{"formula": "Ca8Pd2Sb", "sg": "C2/m", "xc": "r2SCAN", "interband ε2 (0.5 eV)": 45, "interband ε2 (0.75 eV)": 42, "interband ε2 (1 eV)": 26, "interband ε2 (1.25 eV)": 24, "interband ε2 (1.5 eV)": 17, "interband ε2 (2 eV)": 8.1}
{"formula": "Sr-Ag-Au compound Sr₂AgAu", "sg": "P2₁/m", "xc": "r2SCAN", "interband ε2 (3 eV)": 5.7, "interband ε2 (5 eV)": 3.6}